{"compound": "(10-10) CaPd2Sn surface", "space_group": "P6_3/mmc, hexagonal", "system": "7.9-Å-thick slab", "method": "r2SCAN meta-GGA", "E_vac − EF [eV]": 3.44}